Simulation summary

Formula, Symmetry, System, Functional, Isotropic surface stress f (tensile positive) [N/m]
Ce-Tl compound Ce5Tl3, I4/mcm, "(211)-oriented surface, Ce termination above Ce", r²SCAN, 1.1